Compound	System	Theory	Remark	Nuclear quadrupole coupling constant C_Q of ⁷¹Ga [MHz]	Electric field gradient asymmetry parameter
amorphous InGaZnO4 (cooled at 3 K/ps)	Ga atom (with a share of the trapped electrons; neighbours O at 1.84, 1.87 and 1.89 Å; nearest metal In at 2.82 Å; 1.68 Å from the defect) at an O vacancy (charge 0; the missing O was bonded to 1 In and 2 Ga; nearest metals Ga at 1.7 Å, In at 1.9 Å, Ga at 2.4 Å, In at 3.3 Å and Ga at 3.4 Å)	LAK on r²SCAN geometries	such values missed their lab check; a learned potential made the glass; the sign means little, as η is near 1	11.5	0.83